compound, symmetry, system, functional, remark, result
Ir, Fm-3m, Ta on Ir's site at the coherent twin boundary on (111), PBEsol on r2SCAN geometries, not checked against measurements; the reference site may not be converged, "E_seg at the site nearest the fault plane, negative for binding -0.107 eV; E_seg at the most stable site near the fault, negative for binding -0.155 eV"
gas-phase dissociation SiBr(NMe2)⁺ → Si(NMe2)⁺ + Br, -, -, ωB97M-V//ωB97X-D3(BJ), not checked against measurements, dissociation energy at 0 K 1.54 eV
aqueous cleavage of the Hf-O bond of Hf(OH)3-OAl(OH)2(H2O) (a cluster model of doped or mixed HfO2) by HF with H3O⁺, -, "3 further explicit waters, etchant at 1 mol/L, its parts already together, a path on which the metal first binds the new group", ωB97M-V/SMD//B3LYP-D4, "this method missed its lab check; includes the metal's uptake of water; the metal may hold too few waters; forms with a further bridge, which can be much lower, were left out", "free energy of the pre-reaction complex with respect to the isolated reactants at 25 °C -111.7 kJ mol⁻¹; Gibbs energy of activation Δ‡G for TS1 measured from the isolated reactants (formation of the Hf-F bond, 25 °C) -70.7 kJ mol⁻¹; G(intermediate) − G(separated reactants) at 25 °C (bond intact, new non-aqua ligand on the metal) -151.1 kJ mol⁻¹; ΔG_TS2 relative to the free reactants (Hf-O breaking, T = 25 °C) -112.7 kJ mol⁻¹; G(product complex) − G(separated reactants) at 25 °C -142.1 kJ mol⁻¹"
gaseous fluorodimethylaluminium (AlMe2F), -, "C atom (bonded to 3 H and Al; one of 2 alike), isolated molecule", r2SCAN on r2SCAN+rVV10 geometries, -, "ground-state q_Bader(C) -0.78 e; Q_Bader of C (final state, incl. core-hole charge) -1.38 e"
clean Cu(111), -, "reaction [C2H3O2]* + AlMe2(OiPr) → Me* + [C2H3O2]AlMe(OiPr)* (AlMe2(OiPr) = isopropoxodimethylaluminium) at a full inhibitor layer of acetic acid (bound by AcOH → C2H3O2* + ½ H2; 6.7 per nm²), 1.48 nm² cell, gas at 10 Pa", transition-state theory on optB88-vdW//r2SCAN+rVV10, "not checked against measurements; a chelated product may be lower; from a constrained structure, not a true saddle; with estimated vibrations", base-10 logarithm of the reverse rate coefficient in s⁻¹ at 250 °C -5.6
hydroxylated monoclinic ZrO₂(-111) (4.5 bridging OH per nm²) with adsorbed HfF₄, -, "coverage 0.75 per nm², intact", r2SCAN+rVV10, not checked against measurements; a bond of the surface opens, "energy of adsorption, negative when adsorption is favorable -3.77 eV"
polar o-Hf₀.₅Zr₀.₅O₂ co-doped with cation-site Ta (6.25%) and anion-site N (3.12%), -, "stress-free, one quasi-random Hf15Zr15Ta2O62N2 cell, uniform polarization reversal with the polar and spacer layers swapping roles", HSE06 on r2SCAN+rVV10 geometries, "not checked against measurements; may be too low, as this method's own top may lie elsewhere; another path to the same state is lower", polarization reversal barrier 48.1 meV per formula unit
gaseous CH2OH, -, name: hydroxymethyl radical, B2GP-PLYP-D3(BJ)//ωB97X-D3(BJ), not checked against measurements; the ion is at best metastable, vertical photodetachment energy of the anion 0.53 eV